Calculated properties

TiRhCoGe [R3m] was studied in r2SCAN meta-GGA, where its largest spin moment on one atom equals 1.564 μB. Ag2SbScSe4 [Ama2] was studied in MACE-MPA-0 (machine-learned potential) (remark: doubtful: it relaxed to a cell whose proportions differ from the given one's by over 8%), where its volume equals 29.3 Å³/atom.